First-principles data

| Crystal | System | Functional | Remark | (1+/0) defect level above the top of the valence band [eV] | (1+/0) defect level below the bottom of the conduction band [eV] |
|---|---|---|---|---|---|
| gallium nitride | interstitial H atom complexed with a substitutional Sn impurity at the Ga site, total magnetic moment 1 μB for q = +1 and 0 μB for q = 0, metastable configuration at q = +1 | HISS | one charge is never the lowest (negative U); this method missed its lab check | 1.47 | 2.58 |